{"formula": "hexagonal Mg2 Si1", "sg": "P-62m", "xc": "MS-PBEl", "N(E) within ~0.4 eV of EF [states/eV per atom]": 0.209}
{"formula": "trigonal Hf2 S1 Se7 Ti2", "sg": "P3m1", "case": "neutral Ti-on-Hf antisite (TiHf) (next to 3 S and 3 Se), periodic cell with 36 atoms", "xc": "BEEF-vdW", "N(E) within ~0.4 eV of EF [states/eV per atom]": 0.321}
{"formula": "CoNi3Al2", "sg": "P4mm", "xc": "DFT (LDA)", "N(E) within ~0.4 eV of EF [states/eV per atom]": 1.186, "maximum spin magnetic moment on a single atom [μ_B]": 0.000}
{"formula": "tetragonal Cd5 S1 Te4", "sg": "I4/m", "xc": "DFT-PBEsol", "N(E) within ~0.4 eV of EF [states/eV per atom]": 0.368}